First-principles data

Crystal	Symmetry	Case	Functional	sum of B atomic spin populations [electrons]	sum of Mn atomic spin populations [electrons]	sum of Si atomic spin populations [electrons]
diamond cubic Si	Fd-3m	complex of boron on a lattice site and an interstitial manganese atom, q = 0, S = 2, approx. Cs point group	hybrid DFT (HSE06)	0.04	3.75	0.21